## free-standing Hf$_{0.5}$Zr$_{0.5}$O$_{2}$ slab (parent phase: tetragonal P42/nmc, orientation: (112), cation layers: 8), +3% equibiaxial strain, adsorbate-free, plane-by-plane Hf/Zr alternation, hkl relative to a 3.6 × 3.6 × 5.2 Å cell
HSE06 on r²SCAN+rVV10 geometries results
remark: not checked against measurements; it may have no barrier to the lower form; only metastable; the k-mesh can miss a band edge
IP (average of both sides): 7.08 eV
mean of the top- and bottom-surface EAs: 1.85 eV
theoretical band gap (counting any surface states): 5.2 eV

## free-standing (011) slab of polar orthorhombic (Pca21) HfO$_{2}$ with 8 cation layers, polar axis ∥ c, surface O-to-F exchange (2 F per O) at a coverage of 3 exchanged O per 37 Å² on each face
one-shot HSE06 on r²SCAN+rVV10 orbitals and geometries results
remark: not checked against measurements; the k-mesh can miss a band edge
IE (positive polar face): 9.04 eV
ionization energy of the negative polar surface: 10.19 eV
electron affinity of the positive polar surface: 3.20 eV
EA of the negatively polarized surface: 4.35 eV
theoretical band gap (counting any surface states): 5.8 eV